DFT results

Cl impurity in the Σ27 (115)/[1-10] symmetrical tilt grain boundary of fcc Cu, solute swapped for a Cu atom 0.3 Å from the plane of the boundary, one per 1.00 nm² of boundary area
functional: r2SCAN
remark: this method missed its lab check
dopant or impurity segregation energy, bulk Cu substitutional site as zero (negative if trapped): -0.40 eV

Pd at the Cu/TaN coincidence phase boundary, (111) plane of Cu against the Ta-terminated (0001) plane of WC-type TaN, substituting at the Cu site of greatest compression, areal density one solute per 0.66 nm², 4:3 cell matching, rotation angle 30°, TaN in-plane strains of -0.6% and -0.6%
functional: r2SCAN
remark: not checked against measurements; an idealized interface, with no sites tried inside the TaN
dopant or impurity segregation energy, bulk Cu substitutional site as zero (negative if trapped): 0.01 eV

Ag at the coherent Cu(111)/bilayer h-BN interface, Γ = 1/0.66 atoms/nm², 1:1 interface supercell, twisted by 0°, BN lattice strained 0.7% and 0.7%
functional: rev-vdW-DF2
remark: not checked against measurements; an idealized interface, with no sites tried inside the BN
segregation energy at the most stable site, relative to a substitutional site in bulk Cu (negative = favorable segregation): -0.43 eV

interfacial Ag at coincident Cu(111)/w-AlN(0001) (Al-terminated), Γ = 1/0.72 atoms/nm², 13:9 interface supercell, twisted by 13.9°, AlN lattice strained -2.2% and -2.2%
functional: PBEsol
remark: not checked against measurements; an idealized interface, with no sites tried inside the AlN
segregation energy at the most stable site, relative to a substitutional site in bulk Cu (negative = favorable segregation): -0.26 eV

Ni at the coincidence interface of Cu(111) with bcc Ta(110), one solute atom per 0.78 nm², matched at 14:10 surface cells, rotated by 10.2°, Ta strained by 3.1% and -2.7%
functional: PBEsol
remark: not checked against measurements; an idealized interface, with no sites tried inside the Ta
segregation energy at the most stable site, relative to a substitutional site in bulk Cu (negative = favorable segregation): -0.28 eV

In at the Cu(111)/α-quartz SiO2(0001) coincidence interface with O-terminated SiO2, substituting at the Cu site of greatest compression, areal density one solute per 0.66 nm², 4:1 cell matching, rotation angle 0°, SiO2 in-plane strains of 2.8% and 2.8%
functional: r2SCAN
remark: not checked against measurements; an idealized interface, with no sites tried inside the SiO2
dopant or impurity segregation energy, bulk Cu substitutional site as zero (negative if trapped): 0.16 eV

Ag at the Cu/β-Si3N4 coincidence phase boundary, (111) plane of Cu against (0001) plane of β-Si3N4, most open Cu site substituted (one solute per 0.50 nm²), 9:1 commensurate cells, misorientation 0°, Si3N4 strains -0.3% and -0.3%
functional: r2SCAN
remark: not checked against measurements; an idealized interface, with no sites tried inside the Si3N4
dopant or impurity segregation energy, bulk Cu substitutional site as zero (negative if trapped): -0.29 eV

Ru at the Cu/TiN coincidence phase boundary with (111) planes facing each other and Ti-terminated TiN, Γ = 1/0.66 atoms/nm², 4:3 interface supercell, twisted by 30°, TiN lattice strained -2.4% and -2.4%
functional: RPBE
remark: not checked against measurements; an idealized interface, with no sites tried inside the TiN
segregation energy at the most stable site, relative to a substitutional site in bulk Cu (negative = favorable segregation): -0.90 eV

Pt at the coincidence interface of Cu(111) with Ru(0001), substituting on the most compressed Cu site, one solute atom per 0.72 nm², matched at 13:12 surface cells, rotated by 16.1°, Ru strained by -2.7% and -2.7%
functional: r2SCAN
remark: not checked against measurements; an idealized interface, with no sites tried inside the Ru
dopant or impurity segregation energy, bulk Cu substitutional site as zero (negative if trapped): 0.10 eV

Ru segregated to the coincidence interface between Cu(111) and Ti(0001), solute coverage 1 atom per 0.66 nm², 4:3 coincidence cell, 30° rotation, Ti strained -0.6% and -0.6%
functional: r2SCAN
remark: not checked against measurements; an idealized interface, with no sites tried inside the Ti
segregation energy at the most stable site, relative to a substitutional site in bulk Cu (negative = favorable segregation): -1.17 eV

Pd at the coincidence heterointerface formed by Ta-terminated trigonal Ta2N(0001) and Cu(111), Γ = 1/0.72 atoms/nm², 13:9 interface supercell, twisted by 13.9°, Ta2N lattice strained -1.2% and -1.2%
functional: r2SCAN
remark: not checked against measurements; an idealized interface, with no sites tried inside the Ta2N
segregation energy at the most stable site, relative to a substitutional site in bulk Cu (negative = favorable segregation): -0.08 eV

Co solute at the Cu(111)∥BLG coincidence-lattice interface, one solute in every 0.66 nm², 12:13 surface cells coincident, 16.1° twist, graphene lattice strained by -1.5% and -1.5%
functional: rev-vdW-DF2
remark: not checked against measurements; an idealized interface, with no sites tried inside the graphene
segregation energy at the most stable site, relative to a substitutional site in bulk Cu (negative = favorable segregation): 0.05 eV